Calculations on the (100) surface of YMn2B2 in I4/mmm (3.4 Å film) with hybrid DFT (HSE06) (remark: doubtful) yield a workfunction of 3.10 eV.
Calculations on the (100) surface plane of GaZn2La3 in Cmmm (d_slab = 10.5 Å) with r²SCAN+D3(BJ) yield a calculated energy band gap of 0.00 eV.
Calculations on Cu3Pd13 in Amm2 with SOGGA yield an electronic density of states near the Fermi level (within about 0.4 eV) of 1.482 states/eV per atom.
With hybrid DFT (HSE06), we obtain for As substituting for N (site 1 of 3) in Hf6CN5 in R-3 (1 in 20) an electronic density of states near the Fermi level (within about 0.4 eV) of 0.167 states/eV per atom.
Calculations on PbRhSc3Y3Si in P-6 with DFT (r2SCAN) yield a ΔH_mix relative to Y3Sc3RhSi2 (P-62m) and Y3Sc3RhPb2 (P-62m) of 5.662 meV/atom.
Calculations on Ag2Zr in I4/mmm with DFT (PBEsol) yield a calculated energy band gap of 0.00 eV.
With GAM, we obtain for PtCuMo6 in Pm-3 an isotropic aggregate V_S of 3.235 km/s and a θ_D from the mean sound velocity of 433.0 K.
Calculations on a neutral Ba vacancy in Ba2Pd6AlB in C2/m (30-atom cell, from the pure elements) with DFT (r2SCAN) yield an E_form of 3.23 eV.
Calculations on Co5RuGe2Si in Amm2 with r²SCAN+rVV10 yield a V/N of 11.8 Å^3/atom.
Calculations on the (100) surface plane of Pd2Ca3 in P4/mbm (d_slab = 15.4 Å) with DFT (r2SCAN) yield a mean NN distance of 2.865 Å, a slab thickness between the outermost nuclei of 14.18 Å and a shortest interatomic distance of 2.692 Å.
With HSEsol, we obtain for the (100) surface plane of ordered Mg0.2Zn0.8Se0.8Te0.2 in Imm2 (d_slab = 8.2 Å) a conduction band minimum below the vacuum level of 3.49 eV.
With DFT (r2SCAN), we obtain for the (11-20) surface of Hf4GeC2Bi in P-6m2 (8.3 Å film) an E_surf of 1.81 J/m².